First-principles data

Pt₂SnS₆ in P-31m by HSE06+D3 => magnetic moment per atom 0.00 μB/atom
MnCr₂O₆ in P-1 by r2SCAN+U => magnetic moment per atom 0.78 μB/atom
Cs₂MgSn₂Sb₄ in Ibam by GGA-PBE => magnetic moment per atom 0.00 μB/atom
Cs₂ThI₃Cl₃ in P2₁ by r2SCAN meta-GGA => magnetic moment per atom 0.00 μB/atom
LiPbF₃ in R-3 by r2SCAN+rVV10 => magnetic moment per atom 0.00 μB/atom
SrCu₂Mn₂S₄ in P2/m by r2SCAN meta-GGA => magnetic moment per atom 0.00 μB/atom
TmAgTe₂ in R-3m by HSEsol (remark: 4f moments left out) => magnetic moment per atom 0.00 μB/atom
ZrZn2 in P6/mmm by r2SCAN meta-GGA => magnetic moment per atom 0.00 μB/atom; vs experiment: ZrZn2 (cubic Laves C15, Fd-3m): saturation moment per atom 0.0567 μB (extrapolated to zero temperature and zero field)
Rb₂MnBr₅ in P4/mmm by r2SCAN+U => magnetic moment per atom 0.00 μB/atom
CrSeCl in Pmmn by r2SCAN meta-GGA (remark: the magnetic order is undecided) => magnetic moment per atom 1.00 μB/atom
CsFeGeO₄ in Cc by r2SCAN meta-GGA => magnetic moment per atom 0.00 μB/atom
CaPtPb in P4/nmm by r2SCAN meta-GGA => magnetic moment per atom 0.00 μB/atom
LiZn2AlTe4 in I-4 by r2SCAN+rVV10 => magnetic moment per atom 0.00 μB/atom
RbCuHfTe₃ in Cmcm by r2SCAN+rVV10 => magnetic moment per atom 0.00 μB/atom
vanadium antimonate in P1 by r2SCAN+rVV10 => magnetic moment per atom 0.00 μB/atom
AgBiCl₆ in R-3 by r2SCAN meta-GGA => magnetic moment per atom 0.00 μB/atom